Simulation summary

SnSr2 (Pnma, orthorhombic) | strained cells' stresses (r²SCAN) | P-wave modulus (AMSET input): 48 GPa
wurtz-stannite MgCu2SiS4 | strained cells' stresses (r²SCAN+rVV10) | P-wave modulus (AMSET input): 124 GPa
Sr5As3Cl (P6_3/mcm, hexagonal) | strained cells' stresses (r²SCAN+rVV10) | P-wave modulus (AMSET input): 74 GPa
ZnCdMg2Se4 (I-42m, tetragonal) | strained cells' stresses (r²SCAN+rVV10) | P-wave modulus (AMSET input): 80 GPa